DFT results

Al2AsP in I-42d (temperature: 300) was studied in PET-OMAD, anharmonic (SCPH), on a structure that the potential relaxed and DFT didn't, where its anharmonicity σ, without zero-point motion, at 300 K by SCPH in a learned potential equals 0.17.